Ti3.3Te30O66.7 glass by r2SCAN+rVV10 (remark: a learned potential made the glass) -> c_v (harmonic, 100 K) 0.189 kJ/(kg K), c_v (harmonic, 150 K) 0.262 kJ/(kg K), c_v (harmonic, 200 K) 0.316 kJ/(kg K), c_v (harmonic, 250 K) 0.356 kJ/(kg K), c_v (harmonic, 300 K) 0.385 kJ/(kg K), c_v (harmonic, 400 K) 0.424 kJ/(kg K)
amorphous Si43N27H21C9 at 2.401 g/cm³ by r2SCAN+rVV10 (remark: a learned potential made the glass) -> c_v (harmonic, 500 K) 1.07 kJ/(kg K), c_v (harmonic, 600 K) 1.15 kJ/(kg K)
amorphous Ni88P12 by r²SCAN (remark: a learned potential made the glass; some cells are partly ordered) -> c_v (harmonic, 100 K) 0.241 kJ/(kg K), c_v (harmonic, 150 K) 0.326 kJ/(kg K), c_v (harmonic, 200 K) 0.371 kJ/(kg K), c_v (harmonic, 250 K) 0.396 kJ/(kg K), c_v (harmonic, 300 K) 0.411 kJ/(kg K), c_v (harmonic, 400 K) 0.427 kJ/(kg K)
HfSiO4 glass, Cr-for-Si substitution, mean value for the sites sampled by HSE06 (remark: this method missed its lab check; a learned potential made the glass) -> ε_vert(-1→0) − E_VBM 1.17 eV, -1 → 0 charge transition level below the conduction band bottom, atoms fixed in the relaxed structure of charge state -1 4.77 eV, ε_vert(-2→-1) − E_VBM 2.68 eV, -2 → -1 charge transition level below the conduction band bottom, atoms fixed in the relaxed structure of charge state -2 3.26 eV
Na2Si2O5 glass, Cr-for-Si substitution, mean value for the sites sampled by r²SCAN (remark: the same calculation in HSE06 failed its lab check; a learned potential made the glass) -> E(2+/1+) - E_VBM -0.63 eV, E(1+/0) - E_VBM 0.86 eV, E(0/1-) - E_VBM 2.89 eV, E(1-/2-) - E_VBM 4.26 eV
Ta2O5 glass, interstitial Cu atom, mean value for the sites sampled by HSE06 (remark: this method missed its lab check; a learned potential made the glass) -> ε_vert(+3→+2) − E_VBM 1.89 eV, +3 → +2 charge transition level below the conduction band bottom, atoms fixed in the relaxed structure of charge state +3 2.99 eV, ε_vert(+2→+1) − E_VBM 3.82 eV, +2 → +1 charge transition level below the conduction band bottom, atoms fixed in the relaxed structure of charge state +2 1.06 eV, ε_vert(+1→+2) − E_VBM 0.99 eV, +1 → +2 charge transition level below the conduction band bottom, atoms fixed in the relaxed structure of charge state +1 3.89 eV
Si22.6Ge8.8Al2.4O66.3 glass by r²SCAN (remark: a learned potential made the glass) -> static dielectric constant ε_0 4.348
Sn18.4Ga9.8Si4.3Zn3.6O63.8 glass by r2SCAN+rVV10 (remark: a learned potential made the glass) -> average Born effective charge of Ga 3.01 e, average Born effective charge of O -1.99 e, average Born effective charge of Si 3.40 e, average Born effective charge of Sn 4.04 e, average Born effective charge of Zn 2.23 e
Hf2Si2N2O5 glass, Cl-for-O substitution, site-averaged, E_F − E_VBM = 0, reservoirs: Cl2 molecules and O2 molecules by HSE06 (remark: this method failed its lab check in oxides; a learned potential made the glass) -> defect formation enthalpy in charge state +1 1.01 eV
amorphous B40H31N29 at 2.009 g/cm³ by r2SCAN+rVV10 (remark: a learned potential made the glass) -> P 4.8 GPa
In18.9Hf10.6Ga8.3O62.1 glass by r2SCAN+rVV10 (remark: a learned potential made the glass) -> density ρ 7.281 g/cc, Young's modulus 110.959 GPa, mean coordination of the cations 5.539, average bond distance 2.087 angstrom, formation energy per atom (E_form) -2.412 eV/atom
amorphous Sb48Te35Se17 by r2SCAN+rVV10 (remark: a learned potential made the glass; its conductivities tend to be high) -> Cahill–Pohl κ_min at 300 K 0.24 W/m·K, κ_min (Cahill-Pohl, high-T limit) 0.25 W/m·K, longitudinal sound velocity v_l 2.22 km s⁻¹, transverse sound velocity v_t 1.21 km s⁻¹